DFT results

A Zn atom (bonded to 6 O at 1.97 to 2.37 Å) in amorphous ternary oxide containing gallium and zinc in a mole ratio of 2 to 1 (defect-free, quenched sample 3) was studied in r2SCAN with semicore states (remark: such values missed their lab check; a learned potential made the glass), where its ⁶⁷Zn NQCC (C_Q) equals 12.3 MHz.
A Zn atom (bonded to 4 O; 3.88 Å from the defect) at an O vacancy (charge +2; the missing O was bonded to 2 Ga and 1 Zn; nearest metals Ga at 2.0 Å, Ga at 2.4 Å, Zn at 2.7 Å, Ga at 3.5 Å and Ga at 3.7 Å) in amorphous ternary oxide containing gallium and zinc in a mole ratio of 1 to 1 was studied in DFT-r2SCAN (remark: such values missed their lab check; a learned potential made the glass), where its ⁶⁷Zn NQCC (C_Q) equals 27.8 MHz and its ηQ equals 0.57.
Within LAK on r2SCAN geometries, a Zn atom (bonded to 5 O; to 4 O without the defect; 3.89 Å from the defect) at an O vacancy holding two H (charge 0; as two H on metals; the missing O was bonded to 1 Ga and 3 Zn; nearest metals Ga at 1.6 Å, Zn at 2.1 Å, Zn at 2.2 Å, Zn at 2.7 Å and Zn at 3.4 Å) in a-InGaZnO (In:Ga:Zn = 1:3:6) (remark: such values missed their lab check; a learned potential made the glass) is found to have a ⁶⁷Zn NQCC (C_Q) of -10.6 MHz.
A Zn atom (bonded to 4 O; 3.25 Å from the defect) at an O vacancy (charge +2; the missing O was bonded to 1 In and 2 Ga; nearest metals Ga at 2.0 Å, In at 2.4 Å, Ga at 3.0 Å, Ga at 3.1 Å and Ga at 3.2 Å) in a-InGaZnO (In:Ga:Zn = 1:2:1) was studied in LAK on r2SCAN geometries (remark: such values missed their lab check; a learned potential made the glass), where its ⁶⁷Zn NQCC (C_Q) equals -35.0 MHz.
Within DFT-r2SCAN, a Zn atom (neighbours O at 1.93, 2.02 and 2.05 Å; H at 1.59 Å; nearest metal In at 2.82 Å; 1.59 Å from the defect) at an O vacancy holding two H (charge 0; as two H on metals; the missing O was bonded to 1 Ga and 3 Zn; nearest metals Zn at 1.9 Å, Zn at 2.0 Å, Zn at 2.5 Å, Ga at 3.2 Å and Zn at 3.3 Å) in a-InGaZnO (In:Ga:Zn = 2:1:3) (remark: such values missed their lab check; a learned potential made the glass) is found to have a ⁶⁷Zn NQCC (C_Q) of -27.3 MHz and a ηQ of 0.17.
A Zn atom (bonded to 4 O; 3.33 Å from the defect) at an O vacancy holding one H (charge -1; as H on metal; the missing O was bonded to 1 Ga and 3 Zn; nearest metals Zn at 1.6 Å, Zn at 2.2 Å, Zn at 2.2 Å, Ga at 2.3 Å and Zn at 3.3 Å) in amorphous ternary oxide containing gallium and zinc in a mole ratio of 1 to 5 was studied in LAK on r2SCAN geometries (remark: such values missed their lab check; a learned potential made the glass; it may ionize in a larger cell; metals trap two of the electrons, and in HSE06 such forms are almost never as stable as charge +1), where its ⁶⁷Zn NQCC (C_Q) equals 26.3 MHz.
A Zn atom (bonded to 4 O; 2.62 Å from the defect) at interstitial H (charge +1; as a hydroxyl; nearest metals Zn at 2.4 Å, Zn at 2.4 Å, Zn at 2.6 Å, Zn at 2.6 Å and In at 2.7 Å) in amorphous ternary oxide containing indium and zinc in a mole ratio of 1 to 5 was studied in HSE06 on r2SCAN geometries (remark: such values missed their lab check; a learned potential made the glass), where its ⁶⁷Zn NQCC (C_Q) equals 17.3 MHz.
A Zn atom (bonded to 4 O; 3.37 Å from the defect) at interstitial H (charge -1; as a hydroxyl; nearest metals In at 2.6 Å, Zn at 2.7 Å, In at 2.7 Å, Zn at 2.9 Å and Zn at 2.9 Å) in amorphous ternary oxide containing indium and zinc in a mole ratio of 1 to 3 was studied in LAK on r2SCAN geometries (remark: such values missed their lab check; a learned potential made the glass; it may ionize in a larger cell; metals trap two of the electrons, and in HSE06 such forms are almost never as stable as charge +1; includes a lasting rearrangement of the glass), where its ⁶⁷Zn NQCC (C_Q) equals 44.3 MHz.
A Zn atom (bonded to 4 O and 1 H; to 5 O without the defect; 1.99 Å from the defect) at an O vacancy holding two H (charge +2; as one H on metal and a hydroxyl; the missing O was bonded to 1 In and 3 Zn; nearest metals Zn at 1.7 Å, In at 1.9 Å, Zn at 2.2 Å, Zn at 2.7 Å and In at 3.3 Å) in amorphous ternary oxide containing indium and zinc in a mole ratio of 1 to 2 was studied in DFT-r2SCAN (remark: such values missed their lab check; a learned potential made the glass), where its ⁶⁷Zn NQCC (C_Q) equals -11.8 MHz and its ηQ equals 0.66.
Within HSE06 on r2SCAN geometries, a Zn atom (bonded to 4 O; 3.88 Å from the defect) at interstitial H (charge -1; as a hydroxyl; nearest metals Zn at 2.6 Å, Zn at 2.7 Å, In at 2.7 Å, Ga at 3.0 Å and Zn at 3.2 Å) in a-InGaZnO (In:Ga:Zn = 2:1:2) (remark: such values missed their lab check; a learned potential made the glass; it may ionize in a larger cell; metals trap two of the electrons, and in HSE06 such forms are almost never as stable as charge +1; includes a lasting rearrangement of the glass) is found to have a ⁶⁷Zn NQCC (C_Q) of 34.6 MHz.
A Zn atom (bonded to 4 O; 2.49 Å from the defect) at an O vacancy holding one H (charge -1; as H on metal; the missing O was bonded to 1 In, 2 Ga and 1 Zn; nearest metals Ga at 1.6 Å, Ga at 1.8 Å, Zn at 2.5 Å, In at 2.8 Å and Ga at 3.3 Å) in a-InGaZnO (In:Ga:Zn = 2:3:1) was studied in LAK on r2SCAN geometries (remark: such values missed their lab check; a learned potential made the glass; metals trap two of the electrons, and in HSE06 such forms are almost never as stable as charge +1), where its ⁶⁷Zn NQCC (C_Q) equals 37.7 MHz.
A Zn atom (bonded to 4 O; 2.90 Å from the defect) (the higher in coupling of 2 such) at interstitial H (charge -1; as H on metal; nearest metals Zn at 1.7 Å, Zn at 1.8 Å, Zn at 2.9 Å, Zn at 2.9 Å and In at 3.1 Å) in amorphous In-Ga-Zn oxide (In:Ga:Zn = 5:1:6) was studied in HSE06 on r2SCAN geometries (remark: such values missed their lab check; a learned potential made the glass; usually not the lowest form at this charge), where its ⁶⁷Zn NQCC (C_Q) equals 21.3 MHz.
A Zn atom (bonded to 4 O; 3.67 Å from the defect) at interstitial H (charge -1; as H on metal; nearest metals Ga at 1.7 Å, Ga at 1.8 Å, Ga at 2.8 Å, Ga at 3.0 Å and Ga at 3.6 Å) in amorphous ternary oxide containing gallium and zinc in a mole ratio of 5 to 1 was studied in DFT-r2SCAN (remark: such values missed their lab check; a learned potential made the glass; usually not the lowest form at this charge; includes a lasting rearrangement of the glass), where its ⁶⁷Zn NQCC (C_Q) equals -13.1 MHz and its ηQ equals 0.77.
A Zn atom (bonded to 4 O; 3.75 Å from the defect) at an O vacancy holding one H (charge +1; as H on metal; the missing O was bonded to 1 Ga and 2 Zn; nearest metals Ga at 1.7 Å, Zn at 1.9 Å, Zn at 3.3 Å, Zn at 3.3 Å and Ga at 3.3 Å) in amorphous ternary oxide containing gallium and zinc in a mole ratio of 1 to 2 was studied in HSE06 on r2SCAN geometries (remark: such values missed their lab check; a learned potential made the glass), where its ⁶⁷Zn NQCC (C_Q) equals 30.3 MHz.
Within HSE06 on r2SCAN geometries, a Zn atom (bonded to 4 O and 1 H; to 5 O without the defect; 1.77 Å from the defect) at an O vacancy holding one H (charge -1; as H on metal; the missing O was bonded to 2 In and 1 Zn; nearest metals In at 1.8 Å, In at 1.9 Å, Zn at 2.2 Å, Ga at 2.8 Å and Ga at 3.0 Å) in amorphous form of InGaZnO4 (remark: such values missed their lab check; a learned potential made the glass; the structure isn't a minimum in HSE06; it may ionize in a larger cell; metals trap two of the electrons, and in HSE06 such forms are almost never as stable as charge +1) is found to have a ⁶⁷Zn NQCC (C_Q) of 23.4 MHz.
Within r2SCAN with semicore states, a Zn atom (bonded to 4 O at 1.97 to 2.19 Å) in a-InGaZnO (In:Ga:Zn = 1:3:2) (defect-free, quenched sample 8) (remark: such values missed their lab check; a learned potential made the glass) is found to have a ⁶⁷Zn NQCC (C_Q) of 26.3 MHz.
A Zn atom (bonded to 4 O; to 5 O without the defect; 2.19 Å from the defect) at an O vacancy holding one H (charge -1; as H on metal; the missing O was bonded to 3 In and 1 Zn; nearest metals In at 1.8 Å, In at 2.1 Å, Zn at 2.2 Å, In at 2.3 Å and Ga at 3.2 Å) in amorphous In-Ga-Zn oxide (In:Ga:Zn = 2:1:1) was studied in DFT-r2SCAN (remark: such values missed their lab check; a learned potential made the glass; it may ionize in a larger cell; metals trap two of the electrons, and in HSE06 such forms are almost never as stable as charge +1), where its ⁶⁷Zn NQCC (C_Q) equals 43.6 MHz and its ηQ equals 0.13.
Within DFT-r2SCAN, a Zn atom (bonded to 4 O; to 5 O without the defect; 3.80 Å from the defect) at an O vacancy holding one H (charge -1; as H on metal; the missing O was bonded to 1 In, 2 Ga and 1 Zn; nearest metals Ga at 1.8 Å, Ga at 2.2 Å, In at 2.5 Å, Ga at 3.0 Å and Zn at 3.2 Å) in amorphous In-Ga-Zn oxide (In:Ga:Zn = 3:2:1) (remark: such values missed their lab check; a learned potential made the glass; it may ionize in a larger cell; metals trap two of the electrons, and in HSE06 such forms are almost never as stable as charge +1; includes a lasting rearrangement of the glass; the sign means little, as η is near 1) is found to have a ⁶⁷Zn NQCC (C_Q) of 21.9 MHz and a ηQ of 0.93.
Within HSE06 on r2SCAN geometries, a Zn atom (bonded to 4 O; 3.15 Å from the defect) at an O vacancy holding one H (charge -1; as H on metal; the missing O was bonded to 2 Ga and 2 Zn; nearest metals Zn at 1.3 Å, Ga at 1.9 Å, Ga at 2.4 Å, Zn at 2.5 Å and Zn at 2.9 Å) in a-InGaZnO (In:Ga:Zn = 1:1:4) (remark: such values missed their lab check; a learned potential made the glass; metals trap two of the electrons, and in HSE06 such forms are almost never as stable as charge +1) is found to have a ⁶⁷Zn NQCC (C_Q) of 12.0 MHz.
Within LAK on r2SCAN geometries, a Zn atom (neighbours O at 2.00, 2.02, 2.04 and 2.17 Å; H at 1.67 Å; nearest metal Ga at 2.89 Å; 1.67 Å from the defect) at interstitial H (charge -1; as H on metal; nearest metals Zn at 1.7 Å, In at 1.8 Å, Ga at 2.8 Å, Ga at 2.9 Å and Ga at 3.4 Å) in amorphous In-Ga-Zn oxide (In:Ga:Zn = 1:4:1) (remark: such values missed their lab check; a learned potential made the glass; usually not the lowest form at this charge; the sign means little, as η is near 1) is found to have a ⁶⁷Zn NQCC (C_Q) of 15.6 MHz and a ηQ of 0.98.
Within DFT-r2SCAN, a Zn atom (bonded to 4 O; 2.87 Å from the defect) at an O vacancy with one H 4.6 Å away (charge -1; as H on metal; the missing O was bonded to 3 In and 1 Zn; the metals nearest to the vacant site are In at 1.7 Å, In at 2.3 Å, In at 2.5 Å, In at 2.5 Å and Zn at 3.5 Å) in amorphous ternary oxide containing indium and zinc in a mole ratio of 1 to 1 (remark: such values missed their lab check; a learned potential made the glass; it may ionize in a larger cell; metals trap two of the electrons, and in HSE06 such forms are almost never as stable as charge +1) is found to have a ⁶⁷Zn NQCC (C_Q) of 29.0 MHz and a ηQ of 0.36.
A Zn atom (bonded to 4 O; 3.20 Å from the defect) at interstitial H (charge +1; as a hydroxyl; nearest metals Ga at 2.3 Å, Ga at 2.6 Å, In at 2.7 Å, Zn at 3.2 Å and In at 3.2 Å) in a-InGaZnO (In:Ga:Zn = 4:1:1) was studied in HSE06 on r2SCAN geometries (remark: such values missed their lab check; a learned potential made the glass; the sign means little, as η is near 1), where its ⁶⁷Zn NQCC (C_Q) equals -17.9 MHz.